With GAM, we obtain for Nb5Pd4Au (P4/mmm) (remark: doubtful: it includes the strain energy of another functional's geometry) a formation energy per atom of -0.08 eV per atom.

Calculations on NaRhF6 (Fm-3m, cubic) with PBEsol yield a formation energy per atom of -1.81 eV per atom.

Calculations on lithium substituting for gallium in TiMo2GaC2 (P63/mmc, hexagonal) (1 in 8) with HSE06 yield a near-Fermi-level density of states (DOS, window half-width ≈ 0.4 eV) of 0.310 states/eV per atom.

With r²SCAN+D3(BJ), we obtain for Ga substituting for Sn (site 2 of 2) in ZrNbSn2S8 (Pm) (1 in 8) a near-Fermi-level density of states (DOS, window half-width ≈ 0.4 eV) of 0.188 states/eV per atom.